compound; case; method; remark; result
Si(100)-(2×1):H, one H per surface dimer atom; reaction Si-H* + VOCl3 → Si-VOCl2* + HCl (ligand exchange on a hydrogen-ended surface), 1.18 nm² slab cell; r²SCAN+rVV10; -; "H-Cl distance at the transition state (a bond that the reaction forms) 1.41 Å; V-Si distance at the transition state (a bond that the reaction forms) 2.71 Å; Si-H distance at the transition state (a bond that the reaction breaks) 2.01 Å; V-Cl distance at the transition state (a bond that the reaction breaks) 2.49 Å; lower bound on the transition state's imaginary frequency 486 cm-1"
a-Al2O3 surface, OH coverage 7.2 nm⁻²; reaction O-H* + TiCl4 → O-TiCl3* + HCl (first ligand exchange), 1.11 nm² slab cell; r²SCAN+rVV10; "one patch of a glass that a learned potential made; other bonds change too"; "H-Cl distance at the transition state (a bond that the reaction forms) 1.69 Å; Ti-O distance at the transition state (a bond that the reaction forms) 1.84 Å; O-H distance at the transition state (a bond that the reaction breaks) 1.11 Å; Ti-Cl distance at the transition state (a bond that the reaction breaks) 3.13 Å; lower bound on the transition state's imaginary frequency 86 cm-1"